Computed values

GeSi2Y2 (space group Immm); HSE06; softest optical mode frequency at q = 0 (negative if unstable): 86.87 1/cm